At the vdW-DF-cx level, Zn11CdS2Se10 (R3) (large pair separation) (remark: doubtful: it includes the strain energy of another functional's geometry) shows an E(pair) − E(isolated defects) of 0.042 eV. At the DFT (LDA) level, Rb3Ag3SbSe8 (P1) (close pair) (remark: doubtful: it includes the strain energy of another functional's geometry) shows an E(pair) − E(isolated defects) of 0.119 eV. According to hybrid DFT (HSE06), Sr4Pd6Cu2SnSb7 (P1) (near pair) (remark: doubtful: it includes the strain energy of another functional's geometry) has an E(pair) − E(isolated defects) of -0.024 eV. At the PET-MAD-S 1.6+D3(BJ) (machine-learned potential) level, BiSb11Te12 (P-3m1) (middle pair) shows an E(pair) − E(isolated defects) of 0.004 eV. According to HISS, Y2Sc2CdIn11 (I4mm) (middle one of the dopant pairs) (remark: doubtful: it includes the strain energy of another functional's geometry) has an E(pair) − E(isolated defects) of -0.167 eV. According to hybrid DFT (HSE06), Mg2Cd2Zn4AsTe7 (Cm) (middle one of the dopant pairs) (remark: doubtful: it includes the strain energy of another functional's geometry) has an E(pair) − E(isolated defects) of -0.070 eV. According to rev-vdW-DF2, Ta9As2Te16 (P1) (middle one of the dopant pairs) (remark: doubtful: it includes the strain energy of another functional's geometry) has an E(pair) − E(isolated defects) of 0.232 eV. According to DFT (r2SCAN), PtAu5Sn6Sb6 (P1) (middle one of the dopant pairs) (remark: doubtful: the reference from which the result counts may be unsound) has an E(pair) − E(isolated defects) of -0.115 eV. According to AM05, AuSi7C8 (P1) (middle one of the dopant pairs) (remark: doubtful: it includes the strain energy of another functional's geometry) has an E(pair) − E(isolated defects) of -0.535 eV. According to DFT-PBEsol, Sc6Al2PO11 (P1) (middle pair) has an E(pair) − E(isolated defects) of -3.184 eV. According to OFR2, In7PbO12 (P1) (near pair) (remark: doubtful: it includes the strain energy of another functional's geometry) has an E(pair) − E(isolated defects) of -0.222 eV. According to GAM, Sr2Ca2La4In7Sn (R-3m) (large pair separation) (remark: doubtful: it includes the strain energy of another functional's geometry) has an E(pair) − E(isolated defects) of 0.018 eV.